{"compound": "Ca-Ni-Pd-Pt compound Ca3NiPd2Pt6", "space_group": "R-3m", "method": "r2SCAN", "G [GPa]": 63.7, "tensile modulus [GPa]": 166, "Poisson ratio (ν)": 0.31, "mass per unit volume [g/cm3]": 12.1, "bulk modulus [GPa]": 144, "universal anisotropy factor AU": 0.35}
{"compound": "PaNBr", "space_group": "R-3m", "method": "r2SCAN+rVV10", "G [GPa]": 25.8, "tensile modulus [GPa]": 65.9, "Poisson ratio (ν)": 0.28, "mass per unit volume [g/cm3]": 8.21, "bulk modulus [GPa]": 38.3, "universal anisotropy factor AU": 4.6}
{"compound": "FeCo2B (iron cobalt boride)", "space_group": "Pnma", "method": "r2SCAN", "G [GPa]": 112, "tensile modulus [GPa]": 290, "Poisson ratio (ν)": 0.29, "mass per unit volume [g/cm3]": 8.05, "bulk modulus [GPa]": 233, "universal anisotropy factor AU": 0.37}
{"compound": "Y-Ag-Al compound Y3Ag2Al", "space_group": "P4/mmm", "method": "r2SCAN", "G [GPa]": 33.8, "tensile modulus [GPa]": 87.3, "Poisson ratio (ν)": 0.29, "mass per unit volume [g/cm3]": 5.94, "bulk modulus [GPa]": 70.2, "universal anisotropy factor AU": 0.42}
{"compound": "ZrNbP3O12", "space_group": "R3c", "method": "r2SCAN", "G [GPa]": 39.6, "tensile modulus [GPa]": 104, "Poisson ratio (ν)": 0.32, "mass per unit volume [g/cm3]": 3.09, "bulk modulus [GPa]": 72.7, "universal anisotropy factor AU": 2.7}
{"compound": "C12H12N2O2S", "space_group": "P-1", "method": "r2SCAN+rVV10", "G [GPa]": 5.9, "tensile modulus [GPa]": 15.3, "Poisson ratio (ν)": 0.29, "mass per unit volume [g/cm3]": 1.51, "bulk modulus [GPa]": 10.6, "universal anisotropy factor AU": 7.5}
{"compound": "ThV2O9Se", "space_group": "Pbcm", "method": "r2SCAN", "G [GPa]": 39.5, "tensile modulus [GPa]": 106, "Poisson ratio (ν)": 0.34, "mass per unit volume [g/cm3]": 5.18, "bulk modulus [GPa]": 107, "universal anisotropy factor AU": 1.1}
{"compound": "Zr-Ru-Ir compound Zr6RuIr", "space_group": "I4/mmm", "method": "r2SCAN", "G [GPa]": 52.5, "tensile modulus [GPa]": 138, "Poisson ratio (ν)": 0.32, "mass per unit volume [g/cm3]": 8.64, "bulk modulus [GPa]": 124, "universal anisotropy factor AU": 0.28}